DFT results

Pd9ZnIn2 in P4/mmm; r²SCAN; interband ε2 (0.5 eV) 54; interband ε2 (0.75 eV) 41; interband ε2 (1 eV) 28; interband ε2 (1.25 eV) 19; interband ε2 (1.5 eV) 23; interband ε2 (2 eV) 25
SrGe3 in I4/mmm; r²SCAN; interband ε2 (3 eV) 15; interband ε2 (5 eV) 6.3
Ag₃F in No. 25; r²SCAN; interband ε2 (0.5 eV) 0.00; interband ε2 (0.75 eV) 0.02; interband ε2 (1 eV) 0.56; interband ε2 (1.25 eV) 1.2; interband ε2 (1.5 eV) 1.2; interband ε2 (2 eV) 5.4
Rh₃SmC in No. 221; r²SCAN; interband ε2 (0.5 eV) 18; interband ε2 (0.75 eV) 22; interband ε2 (1 eV) 23; interband ε2 (1.25 eV) 23; interband ε2 (1.5 eV) 21; interband ε2 (2 eV) 21
CuPdTi in No. 62; r²SCAN; interband ε2 (0.5 eV) 21; interband ε2 (0.75 eV) 34; interband ε2 (1 eV) 23; interband ε2 (1.25 eV) 21; interband ε2 (1.5 eV) 25; interband ε2 (2 eV) 20
InPtAu₂ in No. 123; r²SCAN; interband ε2 (3 eV) 13; interband ε2 (5 eV) 7.3
Hf2TiNi4Si4 in Immm; r²SCAN; interband ε2 (3 eV) 13; interband ε2 (5 eV) 11
Ga₂MgGe in No. 123; r²SCAN; interband ε2 (3 eV) 13; interband ε2 (5 eV) 2.9
Ru₂LaGe₂B in No. 123; r²SCAN; interband ε2 (0.5 eV) 31; interband ε2 (0.75 eV) 26; interband ε2 (1 eV) 20; interband ε2 (1.25 eV) 19; interband ε2 (1.5 eV) 18; interband ε2 (2 eV) 12
NiMoB₂ in No. 11; r²SCAN; interband ε2 (0.5 eV) 31; interband ε2 (0.75 eV) 33; interband ε2 (1 eV) 30; interband ε2 (1.25 eV) 29; interband ε2 (1.5 eV) 29; interband ε2 (2 eV) 24
La2NiPd in Amm2; r²SCAN; interband ε2 (3 eV) 12; interband ε2 (5 eV) 6.7
SnInCa₂ in No. 123; r²SCAN; interband ε2 (3 eV) 9.1; interband ε2 (5 eV) 5.5
Zn₂EuSi₂ in No. 139; r²SCAN; interband ε2 (3 eV) 21; interband ε2 (5 eV) 8.1
Zn₄CuFe in No. 65; r²SCAN; interband ε2 (0.5 eV) 41; interband ε2 (0.75 eV) 20; interband ε2 (1 eV) 18; interband ε2 (1.25 eV) 16; interband ε2 (1.5 eV) 14; interband ε2 (2 eV) 22
Al₅RuY in No. 123; r²SCAN; interband ε2 (3 eV) 14; interband ε2 (5 eV) 11
Ba2TaAs3 in Cmcm; r2SCAN+rVV10; interband ε2 (3 eV) 12; interband ε2 (5 eV) 8.3
Ni8AlAs2 in Immm; r²SCAN; interband ε2 (3 eV) 10; interband ε2 (5 eV) 6.9
Nb2Ni3Al in P63/mmc; r²SCAN; interband ε2 (0.5 eV) 73; interband ε2 (0.75 eV) 69; interband ε2 (1 eV) 46; interband ε2 (1.25 eV) 37; interband ε2 (1.5 eV) 30; interband ε2 (2 eV) 30
Al₁₃Ba₇ in No. 164; r²SCAN; interband ε2 (3 eV) 14; interband ε2 (5 eV) 4.4
Nb2AlB6 in P6/mmm; r²SCAN; interband ε2 (3 eV) 16; interband ε2 (5 eV) 9.7
In₃Au₄Y in No. 166; r²SCAN; interband ε2 (0.5 eV) 77; interband ε2 (0.75 eV) 77; interband ε2 (1 eV) 54; interband ε2 (1.25 eV) 41; interband ε2 (1.5 eV) 32; interband ε2 (2 eV) 22
Ba3LaBi2O9 in P-3m1; r²SCAN; interband ε2 (0.5 eV) 0.00; interband ε2 (0.75 eV) 0.00; interband ε2 (1 eV) 0.00; interband ε2 (1.25 eV) 0.01; interband ε2 (1.5 eV) 0.67; interband ε2 (2 eV) 1.4
Sr4MgAg3 in Pmm2; r²SCAN; interband ε2 (0.5 eV) 69; interband ε2 (0.75 eV) 49; interband ε2 (1 eV) 27; interband ε2 (1.25 eV) 18; interband ε2 (1.5 eV) 12; interband ε2 (2 eV) 6.4
LaPdP in I41md; r²SCAN; interband ε2 (3 eV) 12; interband ε2 (5 eV) 8.4
La2Ru12P7 in P-6; r²SCAN; interband ε2 (0.5 eV) 41; interband ε2 (0.75 eV) 38; interband ε2 (1 eV) 30; interband ε2 (1.25 eV) 35; interband ε2 (1.5 eV) 30; interband ε2 (2 eV) 23
CaK₈Se₆ in No. 121; r2SCAN+rVV10; interband ε2 (0.5 eV) 1.1; interband ε2 (0.75 eV) 0.39; interband ε2 (1 eV) 0.16; interband ε2 (1.25 eV) 0.08; interband ε2 (1.5 eV) 0.04; interband ε2 (2 eV) 0.02
SnGa₂ in No. 227; r²SCAN; interband ε2 (0.5 eV) 217; interband ε2 (0.75 eV) 159; interband ε2 (1 eV) 88; interband ε2 (1.25 eV) 56; interband ε2 (1.5 eV) 35; interband ε2 (2 eV) 15
Sc5Ir6Ga in Immm; r²SCAN; interband ε2 (0.5 eV) 109; interband ε2 (0.75 eV) 105; interband ε2 (1 eV) 60; interband ε2 (1.25 eV) 41; interband ε2 (1.5 eV) 29; interband ε2 (2 eV) 16
NiScC₂ in No. 129; r²SCAN; interband ε2 (0.5 eV) 17; interband ε2 (0.75 eV) 12; interband ε2 (1 eV) 13; interband ε2 (1.25 eV) 16; interband ε2 (1.5 eV) 20; interband ε2 (2 eV) 18
NiCoSc₂ in No. 123; r²SCAN; interband ε2 (0.5 eV) 7.0; interband ε2 (0.75 eV) 12; interband ε2 (1 eV) 17; interband ε2 (1.25 eV) 18; interband ε2 (1.5 eV) 15; interband ε2 (2 eV) 10
Be₃MnTi₄ in No. 123; r²SCAN; interband ε2 (3 eV) 24; interband ε2 (5 eV) 6.4
Al₄Cu₃PtY₂ in No. 115; r²SCAN; interband ε2 (0.5 eV) 80; interband ε2 (0.75 eV) 44; interband ε2 (1 eV) 33; interband ε2 (1.25 eV) 21; interband ε2 (1.5 eV) 18; interband ε2 (2 eV) 9.1